As-doped Si (Fd-3m, 9.2×10²⁰ cm⁻³, 1.85 at.% substitutional As), periodic array of neutral dopants, at the undoped r2SCAN lattice, no spin-orbit coupling by TASK on r²SCAN geometries (remark: not checked against measurements) → valence-band shift ΔEv relative to the undoped crystal, aligned at the host cores -0.065 eV, unfolded spectral weight of the valence band maximum 99 %, As contribution to the valence band maximum 1.7 %, CBM shift upon doping, with host-core alignment -0.085 eV, Bloch spectral weight of the CB edge 93 %, As character of the CBM 4.5 %
C-doped InP (F-43m, 6.1×10²⁰ cm⁻³, 3.12% of In sites substituted), periodic array of neutral dopants, at the undoped r2SCAN+rVV10 lattice, site symmetry 3m, no spin-orbit coupling by LAK on r²SCAN geometries (remark: not checked against measurements; another form is close in energy, and other methods may prefer it) → valence-band shift ΔEv relative to the undoped crystal, aligned at the host cores 0.045 eV, unfolded spectral weight of the valence band maximum 78 %, C contribution to the valence band maximum 2.6 %, exchange splitting of the valence band maximum (minority minus majority spin) -0.070 eV
β polymorph of Ga₂O₃ (C2/m) with 9.5×10²⁰ germanium atoms per cm³ in place of 2.5% of its gallium atoms, periodic array of neutral dopants, site beside 4 O, at the undoped r2SCAN lattice, site symmetry m, no spin-orbit coupling by LAK on r²SCAN geometries (remark: not checked against measurements; another form is close in energy, and other methods may prefer it) → valence-band shift ΔEv relative to the undoped crystal, aligned at the host cores -0.030 eV, unfolded spectral weight of the valence band maximum 97 %, Ge contribution to the valence band maximum 0.0 %, CBM shift upon doping, with host-core alignment -0.099 eV, Bloch spectral weight of the CB edge 99 %, Ge character of the CBM 2.4 %
InAs (F-43m) with Si on 3.7% of the As sites (6.6×10²⁰ cm⁻³), periodic array of neutral dopants, at the undoped r2SCAN+rVV10 lattice, no spin-orbit coupling by LAK on r²SCAN geometries (remark: not checked against measurements) → valence-band shift ΔEv relative to the undoped crystal, aligned at the host cores 0.122 eV, unfolded spectral weight of the valence band maximum 92 %, Si contribution to the valence band maximum 5.9 %, CBM shift upon doping, with host-core alignment 0.100 eV, Bloch spectral weight of the CB edge 98 %, Si character of the CBM 1.1 %
As-doped 2H-MoS₂ (P63/mmc, 6.25% of S sites substituted, 2.3×10²¹ cm⁻³), bulk layered crystal, periodic array of neutral dopants, at the undoped r2SCAN+rVV10 lattice, no spin-orbit coupling by r²SCAN on r²SCAN+rVV10 geometries (remark: not checked against measurements) → valence-band shift ΔEv relative to the undoped crystal, aligned at the host cores 0.222 eV, unfolded spectral weight of the valence band maximum 90 %, As contribution to the valence band maximum 7.1 %, CBM shift upon doping, with host-core alignment 0.041 eV, Bloch spectral weight of the CB edge 92 %, As character of the CBM 0.7 %
As-substituted 3C-SiC (F-43m, 1.56% of the Si sublattice, dopant concentration 7.6×10²⁰ cm⁻³), periodic array of neutral dopants, at the undoped r2SCAN lattice, no spin-orbit coupling by LAK on r²SCAN geometries (remark: not checked against measurements) → valence-band shift ΔEv relative to the undoped crystal, aligned at the host cores -0.024 eV, unfolded spectral weight of the valence band maximum 99 %, As contribution to the valence band maximum 0.2 %, CBM shift upon doping, with host-core alignment -0.053 eV, Bloch spectral weight of the CB edge 100 %, As character of the CBM 2.2 %
InAs (space group F-43m) doped with Te to 1.1×10²¹ cm⁻³ (6.25% substitution of As), periodic array of neutral dopants, at the undoped r2SCAN+rVV10 lattice, no spin-orbit coupling by HSE06 on r²SCAN geometries (remark: not checked against measurements) → valence-band shift ΔEv relative to the undoped crystal, aligned at the host cores -0.103 eV, unfolded spectral weight of the valence band maximum 99 %, Te contribution to the valence band maximum 5.2 %, CBM shift upon doping, with host-core alignment -0.069 eV, Bloch spectral weight of the CB edge 99 %, Te character of the CBM 2.0 %
SnO₂:H (P42/mnm, 1.56% of O sites, [H] = 8.6×10²⁰ cm⁻³), periodic array of neutral dopants, at the undoped r2SCAN lattice, no spin-orbit coupling by TASK on r²SCAN geometries (remark: not checked against measurements) → valence-band shift ΔEv relative to the undoped crystal, aligned at the host cores -0.034 eV, unfolded spectral weight of the valence band maximum 96 %, H contribution to the valence band maximum 0.0 %, CBM shift upon doping, with host-core alignment 0.124 eV, Bloch spectral weight of the CB edge 96 %, H character of the CBM 1.3 %
B-doped SiGe (F-43m, 2.2×10²⁰ cm⁻³, 0.926% of Ge sites substituted), ordered alloy, periodic array of neutral dopants, at the undoped r2SCAN lattice, no spin-orbit coupling by LAK on r²SCAN geometries (remark: not checked against measurements) → valence-band shift ΔEv relative to the undoped crystal, aligned at the host cores 0.024 eV, unfolded spectral weight of the valence band maximum 100 %, B contribution to the valence band maximum 0.6 %, CBM shift upon doping, with host-core alignment 0.015 eV, Bloch spectral weight of the CB edge 100 %, B character of the CBM 0.1 %
Ge-substituted 3C-SiC (F-43m) at a doping level of 1.5×10²¹ atoms/cm³ (3.12% of Si lattice positions), periodic array of neutral dopants, at the undoped r2SCAN lattice, no spin-orbit coupling by LAK on r²SCAN geometries (remark: not checked against measurements) → valence-band shift ΔEv relative to the undoped crystal, aligned at the host cores 0.012 eV, unfolded spectral weight of the valence band maximum 99 %, Ge contribution to the valence band maximum 1.4 %, CBM shift upon doping, with host-core alignment 0.020 eV, Bloch spectral weight of the CB edge 99 %, Ge character of the CBM 2.5 %
β polymorph of Ga₂O₃ (C2/m) with 6.3×10²⁰ antimony atoms per cm³ in place of 1.67% of its gallium atoms, periodic array of neutral dopants, site beside 6 O, at the undoped r2SCAN lattice, site symmetry m, no spin-orbit coupling by r2SCAN meta-GGA (remark: not checked against measurements; another form is close in energy, and other methods may prefer it) → valence-band shift ΔEv relative to the undoped crystal, aligned at the host cores -0.013 eV, unfolded spectral weight of the valence band maximum 98 %, Sb contribution to the valence band maximum 0.1 %
Sb-doped SiGe (F-43m, 3.7×10²⁰ cm⁻³, 1.56% of Ge sites substituted), ordered alloy, periodic array of neutral dopants, at the undoped r2SCAN lattice, no spin-orbit coupling by TASK on r²SCAN geometries (remark: not checked against measurements) → valence-band shift ΔEv relative to the undoped crystal, aligned at the host cores -0.023 eV, unfolded spectral weight of the valence band maximum 100 %, Sb contribution to the valence band maximum 1.1 %, CBM shift upon doping, with host-core alignment -0.045 eV, Bloch spectral weight of the CB edge 99 %, Sb character of the CBM 2.7 %
C-doped GaAs (F-43m, 8.1×10²⁰ cm⁻³, 3.7% of Ga sites substituted), periodic array of neutral dopants, at the undoped r2SCAN lattice, no spin-orbit coupling by LAK on r²SCAN geometries (remark: not checked against measurements) → valence-band shift ΔEv relative to the undoped crystal, aligned at the host cores -0.022 eV, unfolded spectral weight of the valence band maximum 97 %, C contribution to the valence band maximum 0.5 %
As-doped Ge (Fd-3m, 3.4×10²⁰ cm⁻³, 0.781 at.% substitutional As), periodic array of neutral dopants, at the undoped r2SCAN lattice, no spin-orbit coupling, conduction band edge taken at L by HSE06 on r²SCAN geometries (remark: not checked against measurements) → valence-band shift ΔEv relative to the undoped crystal, aligned at the host cores -0.033 eV, unfolded spectral weight of the valence band maximum 99 %, As contribution to the valence band maximum 0.6 %, CBM shift upon doping, with host-core alignment -0.068 eV, Bloch spectral weight of the CB edge 96 %, As character of the CBM 1.3 %
InAs (F-43m) with C on 3.12% of the As sites (5.6×10²⁰ cm⁻³), periodic array of neutral dopants, at the undoped r2SCAN+rVV10 lattice, no spin-orbit coupling by r2SCAN meta-GGA (remark: not checked against measurements) → valence-band shift ΔEv relative to the undoped crystal, aligned at the host cores 0.027 eV, unfolded spectral weight of the valence band maximum 98 %, C contribution to the valence band maximum 2.0 %, CBM shift upon doping, with host-core alignment -0.059 eV, Bloch spectral weight of the CB edge 97 %, C character of the CBM 2.1 %
Si3Ge (P-4m2) with Sb on 2.08% of the Ge sites (2.5×10²⁰ cm⁻³), ordered alloy, periodic array of neutral dopants, at the undoped r2SCAN lattice, no spin-orbit coupling by LAK on r²SCAN geometries (remark: not checked against measurements) → valence-band shift ΔEv relative to the undoped crystal, aligned at the host cores -0.013 eV, unfolded spectral weight of the valence band maximum 99 %, Sb contribution to the valence band maximum 0.7 %, CBM shift upon doping, with host-core alignment -0.051 eV, Bloch spectral weight of the CB edge 98 %, Sb character of the CBM 3.0 %
Te-doped Si (Fd-3m, 2.3×10²⁰ cm⁻³, 0.463 at.% substitutional Te), periodic array of neutral dopants, at the undoped r2SCAN lattice, no spin-orbit coupling by TASK on r²SCAN geometries (remark: not checked against measurements; its carriers are neither clearly free nor bound) → valence-band shift ΔEv relative to the undoped crystal, aligned at the host cores -0.025 eV, unfolded spectral weight of the valence band maximum 99 %, Te contribution to the valence band maximum 0.7 %
ZnO (P63mc) with S on 2.78% of the O sites (1.2×10²¹ cm⁻³), periodic array of neutral dopants, at the undoped r2SCAN lattice, no spin-orbit coupling by r2SCAN meta-GGA (remark: not checked against measurements) → valence-band shift ΔEv relative to the undoped crystal, aligned at the host cores 0.100 eV, unfolded spectral weight of the valence band maximum 80 %, S contribution to the valence band maximum 8.2 %, CBM shift upon doping, with host-core alignment 0.096 eV, Bloch spectral weight of the CB edge 97 %, S character of the CBM 1.4 %
GaAs (F-43m) with C on 3.12% of the Ga sites (6.9×10²⁰ cm⁻³), periodic array of neutral dopants, at the undoped r2SCAN lattice, no spin-orbit coupling by LAK on r²SCAN geometries (remark: not checked against measurements) → valence-band shift ΔEv relative to the undoped crystal, aligned at the host cores -0.023 eV, unfolded spectral weight of the valence band maximum 97 %, C contribution to the valence band maximum 0.5 %
As-doped 2H-WS₂ (P63/mmc) with 2.08% of S sites substituted (7.7×10²⁰ cm⁻³), bulk layered crystal, periodic array of neutral dopants, at the undoped r2SCAN+rVV10 lattice, no spin-orbit coupling by LAK on r²SCAN+rVV10 geometries (remark: not checked against measurements) → valence-band shift ΔEv relative to the undoped crystal, aligned at the host cores 0.087 eV, unfolded spectral weight of the valence band maximum 97 %, As contribution to the valence band maximum 2.0 %, CBM shift upon doping, with host-core alignment 0.023 eV, Bloch spectral weight of the CB edge 97 %, As character of the CBM 0.2 %
ZnO (P63mc) with Be on 2.78% of the Zn sites (1.2×10²¹ cm⁻³), periodic array of neutral dopants, at the undoped r2SCAN lattice, no spin-orbit coupling by HSE06 on r²SCAN geometries (remark: not checked against measurements) → valence-band shift ΔEv relative to the undoped crystal, aligned at the host cores -0.031 eV, unfolded spectral weight of the valence band maximum 94 %, Be contribution to the valence band maximum 0.0 %, CBM shift upon doping, with host-core alignment 0.013 eV, Bloch spectral weight of the CB edge 100 %, Be character of the CBM 0.7 %
monoclinic β-Ga₂O₃ (C2/m) with 8.33% of the Ga atoms replaced by Tl (3.2×10²¹ cm⁻³), periodic array of neutral dopants, site beside 6 O, at the undoped r2SCAN lattice, site symmetry m, no spin-orbit coupling by HSE06 on r²SCAN geometries (remark: not checked against measurements) → valence-band shift ΔEv relative to the undoped crystal, aligned at the host cores 0.011 eV, unfolded spectral weight of the valence band maximum 70 %, Tl contribution to the valence band maximum 2.9 %, CBM shift upon doping, with host-core alignment -0.315 eV, Bloch spectral weight of the CB edge 93 %, Tl character of the CBM 16 %
O-doped InAs (F-43m, 6.6×10²⁰ cm⁻³, 3.7% of As sites substituted), periodic array of neutral dopants, at the undoped r2SCAN+rVV10 lattice, no spin-orbit coupling by HSE06 on r²SCAN geometries (remark: not checked against measurements; its carriers are neither clearly free nor bound) → valence-band shift ΔEv relative to the undoped crystal, aligned at the host cores -0.063 eV, unfolded spectral weight of the valence band maximum 91 %, O contribution to the valence band maximum 0.7 %
rhombohedral InGaZnO₄ (R3m) with Si substituting for 11.1% of the In (1.4×10²¹ dopants per cm³), crystal with Ga and Zn in separate layers, periodic array of neutral dopants, at the undoped r2SCAN lattice, no spin-orbit coupling by LAK on r²SCAN geometries (remark: not checked against measurements) → valence-band shift ΔEv relative to the undoped crystal, aligned at the host cores 0.020 eV, unfolded spectral weight of the valence band maximum 96 %, Si contribution to the valence band maximum 0.0 %, CBM shift upon doping, with host-core alignment -0.114 eV, Bloch spectral weight of the CB edge 98 %, Si character of the CBM 1.7 %